First-principles data

Formula, Symmetry, Theory, Result
cubic AgIr5S8, "F-43m, no. 216", r2SCAN, real part of the relative permittivity at 633 nm 10; absorptive part ε2 of the complex permittivity for 633 nm light 9.4
La2FeC2, C2/m, r2SCAN, nearest-neighbour bond length d(Fe–C) 1.87 Å; nearest-neighbour bond length d(La–C) 2.51 Å